Calculated properties

DFT (PBEsol) predicts that Ta/Ru(0001) (single adatom, 1.5% biaxial compression) (remark: not checked against measurements) has a lowest hopping diffusion barrier of 0.528 eV.
r²SCAN+rVV10 gives a single Co atom adsorbed on monolayer 1T-ZrS2 (remark: this method missed its lab check on barriers; may depend on the cell and k-mesh; assumes that the spin changes freely along the path) a lowest hopping diffusion barrier of 0.872 eV.
RPBE predicts that a single Os adatom on the Cu(100) surface (remark: the same calculation in r2SCAN+rVV10 missed its lab check on barriers) has a lowest hopping diffusion barrier of 1.002 eV and an energy barrier for the exchange mechanism with a surface atom of 0.494 eV.
r²SCAN+rVV10 predicts that a single W adatom on the Pt(100) surface (remark: this method missed its lab check on barriers; a lower site may have been missed; the adatom is metastable, as it's lower once it enters or rearranges the surface; it may sink or react before it hops) has a lowest hopping diffusion barrier of 2.381 eV and an energy barrier for the exchange mechanism with a surface atom of 0.078 eV.
RPBE predicts that the Cu monomer on Al(111) with a quarter of the first-layer atoms replaced by Ru (remark: not checked against measurements; a lower site was missed; a lower site may have been missed; the adatom is metastable, as it's lower once it enters or rearranges the surface; the adatom is partly embedded, or the surface buckles under it; the added element's arrangement is assumed) has a lowest hopping diffusion barrier of 0.212 eV and an energy barrier for the exchange mechanism with a surface atom of 0.000 eV.
rev-vdW-DF2 gives H_1 on clean MgO(100) (remark: the same calculation in r2SCAN+rVV10 missed its lab check on barriers; the program warned about an electronic state) a lowest hopping diffusion barrier of 0.446 eV.
DFT (PBEsol) gives a single Fe adatom on the Ta(100) surface (remark: the same calculation in r2SCAN+rVV10 missed its lab check on barriers; functionals disagree on its spin) a lowest hopping diffusion barrier of 1.255 eV.
DFT (PBEsol) predicts that a single Nb adatom on the Mo(211) surface (remark: the same calculation in r2SCAN+rVV10 missed its lab check on barriers) has a lowest hopping diffusion barrier of 0.515 eV, an E_a for hopping along the second-fastest diffusion direction of 2.513 eV and an energy barrier for the exchange mechanism with a surface atom of 1.248 eV.